crystal, symmetry, theory, specific surface energy [J/m^2], ionisation energy (IE) for this crystal face [eV]
Sr4IrO6, R-3c, "r2SCAN, for its lowest face", 0.90, 2.41